When an unsupported 5-cation-layer (011) slab cleaved from ferroelectric o-Hf0.5Zr0.5O2 (Pca21) (polar axis c, Hf and Zr in alternate planes, bare) is calculated with r2SCAN+rVV10 (remark: not checked against measurements; includes the effect of the field from its faces' net charge; it may have no barrier to the lower form; only metastable), the excess stress per face along the cell's 5.25 Å edge (positive if tensile) is -0.46 N/m, the excess stress per face perpendicular to the cell's 5.25 Å edge (positive if tensile) is 3.40 N/m and the magnitude of the shear excess stress per face along the cell's 5.25 Å edge is 1.53 N/m.